Calculated properties

## fluorite-type CoSi2 in Fm-3m
GGA-PBEsol results
electron-phonon coupling strength λ: 0.380
average distance an electron travels between collisions at 300 K: 10.81 nm

## WRu₂Ir in Ama2, no. 40
r²SCAN results
electron-phonon coupling strength λ: 0.388
average distance an electron travels between collisions at 300 K: 8.206 nm

## La₂Si₃ in Imm2, no. 44
GGA-PBEsol results
remark: doubtful
electron-phonon coupling strength λ: 0.178
average distance an electron travels between collisions at 300 K: 7.777 nm

## TiRuIrPt in Pmmm
r²SCAN results
electron-phonon coupling strength λ: 0.531
average distance an electron travels between collisions at 300 K: 5.849 nm

## La₂CuSi₃ in P6̄m2, no. 187
GGA-PBEsol results
remark: doubtful
electron-phonon coupling strength λ: 0.448

## Au₅Sn in C2, no. 5
GGA-PBEsol results
electron-phonon coupling strength λ: 0.438
average distance an electron travels between collisions at 300 K: 9.901 nm

## Ti₃VC₂Si₂ in P3m1, no. 156, in the unit cell of Ti₃VC₂Ge₂
GGA-PBEsol results
remark: doubtful
electron-phonon coupling strength λ: 0.611

## Ca₂AuAg in Fm3̄m, no. 225
GGA-PBEsol results
electron-phonon coupling strength λ: 0.346
average distance an electron travels between collisions at 300 K: 9.102 nm

## TiTaWMo in Pm
r²SCAN results
electron-phonon coupling strength λ: 0.596
average distance an electron travels between collisions at 300 K: 4.686 nm

## HfVWSi₆ in Fmm2, no. 42
r²SCAN results
electron-phonon coupling strength λ: 0.325
average distance an electron travels between collisions at 300 K: 9.552 nm

## MoNbAl₆ in Cmmm, no. 65
GGA-PBEsol results
electron-phonon coupling strength λ: 0.746
average distance an electron travels between collisions at 300 K: 2.854 nm

## V6RuPd in Pm-3
r²SCAN results
electron-phonon coupling strength λ: 0.284
average distance an electron travels between collisions at 300 K: 5.875 nm